| formula | space group | system | theory | result |
|---|---|---|---|---|
| copper | No. 225 | substitutional osmium dopant (OsCu) | r2SCAN | net Bader charge of osmium -0.41 e; Os site moment, m(Os) 0 Bohr magnetons; defect relaxation volume 3.8 Å³; closest Os-Cu contact 2.56 Å |
| IrAl | Pm-3m | Os on Al's site | r2SCAN | net Bader charge of osmium -0.20 e; Os site moment, m(Os) 0 Bohr magnetons; defect relaxation volume 4.3 Å³; closest Os-Ir contact 2.65 Å; closest Os-Al contact 2.94 Å |